Simulation summary

## SnV16S24 (space group P-1)
r2SCAN results
mean surface energy of the equilibrium morphology: 0.27 J m⁻²
area fraction of the dominant facet family in the Wulff shape: 69 %
equilibrium crystal shape (ECS) flatness: 3.69
crystal elongation from the Wulff construction: 1.6
sphericity of the equilibrium crystal shape: 0.61
formation energy at a particle size of 5 nm: -1.146 eV/atom

## lithium perrhenate (space group C2/m)
r2SCAN results
mean surface energy of the equilibrium morphology: 0.12 J m⁻²
area fraction of the dominant facet family in the Wulff shape: 67 %
equilibrium crystal shape (ECS) flatness: 1.07
crystal elongation from the Wulff construction: 1.69
sphericity of the equilibrium crystal shape: 0.84
formation energy at a particle size of 5 nm: -1.971 eV/atom

## titanium disulfide (space group Pnma)
r2SCAN+rVV10 results
mean surface energy of the equilibrium morphology: 0.39 J m⁻²
area fraction of the dominant facet family in the Wulff shape: 58 %
equilibrium crystal shape (ECS) flatness: 2.65
crystal elongation from the Wulff construction: 1.24
sphericity of the equilibrium crystal shape: 0.73
formation energy at a particle size of 5 nm: -1.432 eV/atom

## Cs2Ba3Mo3Re2O20 (space group I41/a)
r2SCAN results
mean surface energy of the equilibrium morphology: 0.23 J m⁻²
area fraction of the dominant facet family in the Wulff shape: 55 %
equilibrium crystal shape (ECS) flatness: 2.95
crystal elongation from the Wulff construction: 1
sphericity of the equilibrium crystal shape: 0.77
formation energy at a particle size of 5 nm: -2.419 eV/atom

## Cs2ZnSnSe4 (space group P2/c)
r2SCAN+rVV10 results
mean surface energy of the equilibrium morphology: 0.23 J m⁻²
area fraction of the dominant facet family in the Wulff shape: 42 %
equilibrium crystal shape (ECS) flatness: 1.14
crystal elongation from the Wulff construction: 2.85
sphericity of the equilibrium crystal shape: 0.80
formation energy at a particle size of 5 nm: -0.955 eV/atom

## CsAl2Ti2F15 (space group C2)
r2SCAN results
remark: with most of the surface rearranged
mean surface energy of the equilibrium morphology: 0.40 J m⁻²
area fraction of the dominant facet family in the Wulff shape: 37 %
equilibrium crystal shape (ECS) flatness: 1.47

## La6UO12 (space group R-3)
r2SCAN results
mean surface energy of the equilibrium morphology: 0.84 J m⁻²
area fraction of the dominant facet family in the Wulff shape: 50 %
equilibrium crystal shape (ECS) flatness: 1.23
crystal elongation from the Wulff construction: 1
sphericity of the equilibrium crystal shape: 0.88
formation energy at a particle size of 5 nm: -3.612 eV/atom

## Sb4SiS8 (space group F-43m)
r2SCAN results
mean surface energy of the equilibrium morphology: 0.12 J m⁻²
equilibrium crystal shape (ECS) flatness: 1
crystal elongation from the Wulff construction: 1
sphericity of the equilibrium crystal shape: 0.93
formation energy at a particle size of 5 nm: -0.334 eV/atom